Calculated properties

Mo3O9·H2O (space group P1)
functional: r2SCAN
remark: without LO-TO splitting
highest optical phonon frequency at Γ: 3759 1/cm

NbBiRa2O6 (space group R-3)
functional: r2SCAN
electron effective mass m*: 1.15 m₀

Hg4As2BrCl (space group Pmma)
functional: r2SCAN+D4
crystal density: 7.50 g cm⁻³
energy relative to competing phases: 16 meV atom⁻¹

Cs4K2O6 (space group Immm)
functional: the Bethe-Salpeter equation (on r2SCAN's bands)
BSE binding energy of the lowest singlet exciton: 1.419 eV
first bright exciton energy above S1: 102 meV
total oscillator strength f_tot of the first bright exciton: 0.14 per nm³
oscillator strength of the first bright exciton along its strongest polarization direction: 0.4 per nm³
singlet–triplet exchange splitting of the lowest exciton: 749.9 meV

Sn2SrNa (space group Cmcm)
functional: r2SCAN
average volume per atom: 31.5 Å³ per atom

Y2BaTe4 (space group Pnma)
functional: r2SCAN+rVV10
enthalpy of formation: -1.85 eV per atom

MgOHF (space group Pmn21)
functional: HSE06
theoretical band-gap energy: 7.03 eV

Al4Cu2ScLi (space group I4/mmm)
functional: r2SCAN
average volume per atom: 15.2 Å³ per atom

Al2MgSe4 (space group R-3m)
functional: r2SCAN
average volume per atom: 24.6 Å³ per atom

CsIO3 (space group Pmn21)
functional: r2SCAN+rVV10
average effective mass of the heavier carrier: 0.93 m₀
ratio of the larger to the smaller of the average electron and hole effective masses: 1.48

AlLiF4 (space group P21/c), temperature: 300
functional: Boltzmann equation in PET-MAD, on a structure that the potential relaxed and DFT didn't
average lattice thermal conductivity at 300 K from the Boltzmann transport equation with a machine-learned potential: 6.29 W m-1 K-1
largest principal value of the lattice thermal conductivity tensor at 300 K (machine learning interatomic potential, phonon BTE): 9.43 W m-1 K-1
lowest directional lattice thermal conductivity at 300 K from the Boltzmann transport equation with a machine-learning interatomic potential: 3.25 W m-1 K-1
anisotropy factor κ_lat(max)/κ_lat(min) at T = 300 K from the BTE with MLIP force constants: 2.90
κL,avg (300 K, isotopically pure, BTE, MLIP): 6.32 W m-1 K-1
mean relative phonon linewidth at 300 K (BTE, machine-learning potential): 2.5 %

VScSr2O6 (space group C2/m)
functional: PBEsol
remark: without LO-TO splitting
highest optical phonon frequency at Γ: 801 1/cm

Ru2LaSi2 (space group P4/nmm)
functional: r2SCAN
enthalpy of formation: -0.78 eV per atom

YCBr (space group C2/m)
functional: r2SCAN+rVV10
average volume per atom: 21.4 Å³ per atom

CaBa3F8 (space group Pm-3m)
functional: r2SCAN
ε(0): 8.5

AlReGe (space group P4/nmm)
functional: r2SCAN+rVV10
theoretical band-gap energy: 0.37 eV